According to PET-OMat-S+D3(BJ) (machine-learned potential), Sc4In3N7 [I4/mmm] (I4/mmm order with 38% unlike pairs) has a relative energy E_rel (reference: I4mm ordering) of -2.160 meV per atom.

According to r2SCAN+D3(BJ)-ATM, YScZr6Cu4 [Amm2] (remark: doubtful: it includes the strain energy of another functional's geometry) has a relative energy E_rel (reference: I4mm ordering) of -0.063 meV per atom.

According to vdW-DF2, Nb3MoAl4 [P-1] (remark: doubtful: it includes the strain energy of another functional's geometry) has a relative energy E_rel (reference: I4mm ordering) of 1.433 meV per atom.

According to SG4, Pt2Ni2AgRu3 [P1] (remark: doubtful: it includes the strain energy of another functional's geometry) has a relative energy E_rel (reference: I4mm ordering) of -30.17 meV per atom.

According to HISS, La2Lu2SiGeO [Cmmm, No. 65] (remark: doubtful: it includes the strain energy of another functional's geometry) has a relative energy E_rel (reference: I4mm ordering) of 0.115 meV per atom.

At the DFT-PBEsol level, MgCo2AsP [Fmm2, No. 42] (ordered Fmm2 structure) (remark: doubtful: the cells may be in different spin or electronic states, so their differences needn't come from the stated change) shows a relative energy E_rel (reference: I4mm ordering) of 1.250 meV per atom.

At the optPBE-vdW level, ordered Hf0.5Ti0.5VGe [Cmmm, No. 65] (remark: doubtful: it includes the strain energy of another functional's geometry) shows a relative energy E_rel (reference: I4mm ordering) of 2.020 meV per atom.

At the r2SCAN+rVV10 level, Sr3MnFeO7 [Cmmm, No. 65] (remark: doubtful: it includes the strain energy of another functional's geometry) shows a relative energy E_rel (reference: I4mm ordering) of 1.150 meV per atom.

According to DFT-HSE06, SrRh2SiGe [Cm, No. 8] (remark: doubtful: it includes the strain energy of another functional's geometry) has a relative energy E_rel (reference: I4mm ordering) of 2.718 meV per atom.

At the MACE-MPA-0 (machine-learned potential) level, Ti4NbW3Cu4 [Amm2, No. 38] shows a relative energy E_rel (reference: I4mm ordering) of -0.505 meV per atom.

According to DFT-PBEsol, Rb2I3BrF2 [Pmm2, No. 25] has a relative energy E_rel (reference: I4mm ordering) of -6.703 meV per atom.

At the DFT-PBEsol level, ordered K0.25Rb0.75LiTe [Pmm2, No. 25] shows a relative energy E_rel (reference: I4mm ordering) of -0.223 meV per atom.

According to DFT-HSE06, Hf4Ag3PdCu4 [Pmm2, No. 25] (remark: doubtful: it includes the strain energy of another functional's geometry) has a relative energy E_rel (reference: I4mm ordering) of -2.184 meV per atom.

According to HSE12, PdRh3Ni4As2P2 [Pmm2] (remark: doubtful: it includes the strain energy of another functional's geometry) has a relative energy E_rel (reference: I4mm ordering) of 4.218 meV per atom.

According to HSE12s, Ti3VMo4Pd4 [P-1, No. 2] (remark: doubtful: it includes the strain energy of another functional's geometry) has a relative energy E_rel (reference: I4mm ordering) of -3.896 meV per atom.

At the DFT-r2SCAN level, GdCoPbSi2 [C2, No. 5] (remark: doubtful: it includes the strain energy of another functional's geometry) shows a relative energy E_rel (reference: I4mm ordering) of -8.324 meV per atom.

At the DFT-HSE06 level, BaPrAlO4 [Cmcm, No. 63] (remark: doubtful: it includes the strain energy of another functional's geometry) shows a relative energy E_rel (reference: I4mm ordering) of 2.230 meV per atom.

According to DFT-HSE06, SrLaVO4 [Cmmm, No. 65] (remark: doubtful: it includes the strain energy of another functional's geometry) has a relative energy E_rel (reference: I4mm ordering) of -4.253 meV per atom.

At the vdW-DF-cx level, BaSrMgS2I2 [Cmmm] (remark: doubtful: it includes the strain energy of another functional's geometry) shows a relative energy E_rel (reference: I4mm ordering) of -0.664 meV per atom.

At the DFT-HSE06 level, Nb3VCr2Co2 [Pmm2, No. 25] (remark: doubtful: it includes the strain energy of another functional's geometry) shows a relative energy E_rel (reference: I4mm ordering) of -28.57 meV per atom.

According to DFT-HSE06, Hf2Zr2Pt3Au [P1, No. 1] (remark: doubtful: it includes the strain energy of another functional's geometry) has a relative energy E_rel (reference: I4mm ordering) of -17.37 meV per atom.

At the DFT-r2SCAN level, ordered KCaAs0.25P0.75 [Amm2, No. 38] shows a relative energy E_rel (reference: I4mm ordering) of 0.002 meV per atom.

According to B3LYP, Cs4Ca4AsPSb2 [C2] (remark: doubtful: it includes the strain energy of another functional's geometry) has a relative energy E_rel (reference: I4mm ordering) of -10.83 meV per atom.

At the DFT-HSE06 level, CsRbMgI4 [Cmcm, No. 63] shows a relative energy E_rel (reference: I4mm ordering) of 0.364 meV per atom.